Within r2SCAN+U, MgNiSb2O7 (space group P-1) is found to have a maximum local moment m_max of 1.68 μ_B, a volume magnetization μ_0M of 0.00 T and a min(E_non-FM) − E_FM of -2 meV per magnetic atom.
Within DFT (r2SCAN), lithium mercury aluminum sulfide (Li2HgAl2S5) (space group C2221) is found to have a V/N of 21 Å³/atom.
Within DFT (r2SCAN), the (100) Li4Cu2SbP surface (space group Pmn21) is found to have a surface energy γ of 0.4 J/m2.
Pb2Sc7N6 (space group P63/mmc) was studied in r2SCAN+rVV10, where its D_calc equals 6.35 g/cm3, its decomposition energy (negative if stable) equals 60 meV/atom, its cohesion energy equals 6.12 eV per atom and its D(E_F) equals 0.22 per eV per atom.
Within DFT (r2SCAN), aluminum vanadium oxide (AlVO3) (space group R-3) (remark: the magnetic order is undecided) is found to have a magnetic moment of 0.0 Bohr magnetons per atom.
Hf2Zr3TaC3N3 (space group P2/m) was studied in DFT (PBEsol), where its V/N equals 12 Å³/atom.
Within DFT (r2SCAN), WP12O24 (space group C2/m) is found to have a magnetic moment of 0.0 Bohr magnetons per atom.
AgCuSb2S4 (space group P21/m) was studied in r2SCAN+D4, where its G equals 21 GPa and its E equals 55 GPa.
Within DFT (r2SCAN), the (117) intermetallic Nb4Al surface (space group Fmmm) is found to have a work function of 4.1 eV.
KBaAgGeTe4 (space group I222) was studied in hybrid DFT (HSE06), where its theoretical minimum vertical gap between the valence and conduction bands equals 0.66 eV.
Within r2SCAN+rVV10, the (118) Mg4Zn2As2Te3 surface (space group I-4m2) is found to have a surface energy γ of 0.6 J/m2.
A neutral Ga vacancy in Mg6AgGa3 (space group P21/m) (Ga-rich) was studied in DFT (r2SCAN), where its formation energy equals 0.3 eV.
delafossite NdCuO2 was studied in DFT (r2SCAN), where its splitting between the spin-up and spin-down conduction band minima equals 0.00 eV, its interband spacing to the next-higher band at the electron band edge equals 1.63 eV, its minimum VB1–VB2 splitting over states near the VBM equals 0.00 eV, its smallest principal effective mass of holes equals 1.23 m0, its hole effective mass in the heaviest direction equals 4.32 m0 and its abs(E_v↑ − E_v↓) equals 0.00 eV.
Within r2SCAN+rVV10, TcTe7S4O27Cl (space group P1) is found to have a V/N of 15 Å³/atom.
Within r2SCAN+rVV10, SrScSb (space group P4/nmm) is found to have an E_f of -1.0 eV per atom.
scheelite-type SrMoO4 was studied in DFT (r2SCAN), where its D_calc equals 4.69 g/cm3, its decomposition energy (negative if stable) equals -256 meV/atom and its cohesion energy equals 5.90 eV per atom. When SrMoO4 (I41/a) is measured, the density is 4.662 g/cm³ (298 K).
The (100) surface of Sm3Ru2Ge4 (space group C2/m) was studied in DFT (r2SCAN), where its surface energy γ equals 1.2 J/m2.
Within DFT (r2SCAN), PdSbO4 (space group I41md) is found to have a bulk modulus K of 195 GPa.
Within DFT (r2SCAN), the (331) surface of Cu6InO8 (space group Fm-3m) is found to have a surface energy γ of 1.0 J/m2.
The (010) surface of strontium niobium oxide (Sr7Nb2O12) (space group P2/c) was studied in DFT (r2SCAN) (remark: on (010), next to O and Sr), where its r2SCAN activation energy for dissociation of adsorbed H2 equals 0.13 eV, its E_TS for H2 dissociation in r2SCAN equals 0.00 eV and its E_FS(H2 dissociation, adjacent fragments, r²SCAN) equals -0.47 eV.
Within DFT (r2SCAN), intermetallic TaNiPd4Au4 (space group Amm2) is found to have a magnetic moment of 0.0 Bohr magnetons per atom.
ZnAl2SiN4 (space group Pmc21) was studied in DFT (r2SCAN), where its G equals 130 GPa and its E equals 325 GPa.
indium gallium sulfide (InGaS2) (space group Pmn21) was studied in DFT (r2SCAN), where its magnetic moment equals 0.0 Bohr magnetons per atom.
Within DFT (r2SCAN), SiC (space group Pnnm) is found to have a G of 188 GPa and an E of 439 GPa. Experimentally, SiC (phase not stated) has a shear modulus of 170 GPa (polycrystal, 298 K) and a Young's modulus of 420 GPa (fibre).
SrTa2Se4 (space group Pbcm) was studied in r2SCAN+rVV10, where its V/N equals 23 Å³/atom.
Within DFT (r2SCAN), orthorhombic PrScO3 is found to have a D_calc of 5.91 g/cm3 and a decomposition energy (negative if stable) of -60 meV/atom. Experiment gives PrScO3 (Pnma) a density of 5.965 g/cm³ (perovskite, from unit-cell volume).
Within DFT (r2SCAN), the (11-28) surface of rubidium zinc phosphide (RbZnP) (space group P63/mmc) is found to have a surface energy γ of 0.5 J/m2.
Within DFT (r2SCAN), vanadium rhodium boride (V3Rh2B4) (space group Immm) is found to have a magnetic moment of 0.0 Bohr magnetons per atom.
Ti2Nb3O7(PO4)3 (space group P2/c) was studied in hybrid DFT (HSE06), where its theoretical energy band gap equals 3.9 eV.
nickel copper zinc germanide (NiCu10ZnGe4) (space group P21/m) was studied in hybrid DFT (HSE06), where its theoretical energy band gap equals 0.0 eV.
K2BaLa2Ti4O13 (space group I4/mmm) was studied in DFT (r2SCAN), where its magnetic moment equals 0.0 Bohr magnetons per atom.
magnesium manganese gold telluride (MgMnAuTe6) (space group Pca21) was studied in DFT (r2SCAN), where its G equals 17 GPa and its E equals 46 GPa.